Simulation summary

Zr₄MnCu (#124), (310) face by r²SCAN -> surface energy 1.94 J/m²
ZrNF (R-3m), (0001) surface by r²SCAN -> surface energy 0.03 J/m²
AuBe5-type ZrNi₅, (311) face by r²SCAN -> surface energy 2.39 J/m²
KBPO4F (Cc), (010) surface by r²SCAN -> surface energy 0.84 J/m²
Ni₄AlGe₃ (#8), (31-2) face, treated as non-magnetic by r²SCAN -> surface energy 1.56 J/m²
La₃SbN₂ (#11), (101) face by r2SCAN+rVV10 -> surface energy 0.54 J/m²
WC-type ZrSe, (20-21) face by r²SCAN -> surface energy 1.53 J/m²
Ti₂CrRh (#225), (110) face by r²SCAN -> surface energy 2.10 J/m²
NaPF₆ (#225), (110) face by r²SCAN -> surface energy 0.22 J/m²
F (#64), (110) face by r2SCAN+rVV10 -> surface energy 0.11 J/m²
In₂AlAsSe₃ (#8), (010) face by r2SCAN+rVV10 -> surface energy 0.54 J/m²
Zr4ZnO2 (Cmcm), (130) surface by r²SCAN -> surface energy 1.52 J/m²
Ba(OCN)I (#62), (100) face by r²SCAN -> surface energy 0.25 J/m²
Mn4Al5 (C2/m), (11-3) surface by r²SCAN -> surface energy 1.42 J/m²
BaSiP2 (I-42d), (211) surface by r²SCAN -> surface energy 0.73 J/m²
HfTa₂B₄ (#71), (110) face by r²SCAN -> surface energy 3.26 J/m²
Mg₂OsH₄ (#63), (310) face by r2SCAN+rVV10 -> surface energy 0.98 J/m²
NiAs-type MnSe, (20-23) face by r²SCAN -> surface energy 0.57 J/m²
ordered LiSn₀.₅Ge₀.₅S₂ (#121), (101) face by r²SCAN (remark: may be polar) -> surface energy 0.64 J/m²
Fe5Si3 (P63/mcm), (10-11) surface by r²SCAN -> surface energy 1.98 J/m²
orthorhombic LaScO3 (Pnma), (100) surface by r²SCAN -> surface energy 1.24 J/m²
ScPt₇Si₂ (#139), (114) face by r²SCAN -> surface energy 1.86 J/m²
CaNi₂GeAs (#107), (001) face, treated as non-magnetic by r²SCAN -> surface energy 1.09 J/m²
MgMoN2 (P63/mmc), (10-10) surface by r²SCAN -> surface energy 2.64 J/m²